Within r2SCAN+rVV10, the TiC/o-HfO2/TiC stack in short circuit ((001)-oriented Pca2_1 film, Ti-terminated (111) electrodes) (8-cation-layer film, NaCl-type TiC coherently strained to it, single domain, atomically abrupt interfaces, cubic fluorite as the polarization reference) (remark: not checked against measurements) is found to have a lower principal strain of the electrode to fit the film (positive if tensile) of -1.5 % and a higher principal strain of the electrode to fit the film (positive if tensile) of -1.3 %.
a zero-bias (short-circuit) capacitor with Ru(0001) contacts on both faces of a P42/nmc Hf0.5Zr0.5O2(100) layer (8 cation planes thick, ordered alloy, clamped to the polar phase's lattice, pseudocubic indices, fourfold axis in the plane along the polar phase's long axis, hcp Ru strained to fit the film, abrupt single-domain model) was studied in r2SCAN+rVV10 (remark: not checked against measurements), where its lower principal strain of the electrode to fit the film (positive if tensile) equals -5.9 % and its higher principal strain of the electrode to fit the film (positive if tensile) equals 2.7 %.
wurtzite Al0.75Y0.25N(0001) sandwiched between short-circuited Hf(0001) electrodes (8-cation-layer film, minority cations ordered in zigzag chains, hcp-Hf electrodes strained to the film lattice, monodomain) was studied in r2SCAN+rVV10 (remark: not checked against measurements), where its lower principal strain of the electrode to fit the film (positive if tensile) equals 1.0 % and its higher principal strain of the electrode to fit the film (positive if tensile) equals 5.0 %.
a shorted capacitor of monoclinic (P21/c) Hf0.5Zr0.5O2 (001) between Ta-ended TaN(111) electrodes (8 cation planes thick, ordered alloy, clamped to the polar phase's lattice, twofold axis a along the polar phase's long axis, rock-salt TaN strained to fit the film, abrupt single-domain model) was studied in r2SCAN+rVV10 (remark: not checked against measurements), where its lower principal strain of the electrode to fit the film (positive if tensile) equals -2.6 % and its higher principal strain of the electrode to fit the film (positive if tensile) equals -2.4 %.